compound & symmetry & system & method & E$_{strained}$ − E$_{unstrained}$ [meV per atom] & average in-plane stress (tensile positive) [GPa] \\
\hline
Ti3Pt2CuAl6 & Imm2 & +3% biaxial strain in the (010) plane, other dimensions held & PET-OMAD-S (machine-learned potential) & 22.28 & 7.540 \\
hexagonal La$_{2}$O$_{3}$ & - & under biaxial strain of -0.8% in the (0001) plane & r2SCAN meta-GGA & 1.669 & -1.926 \\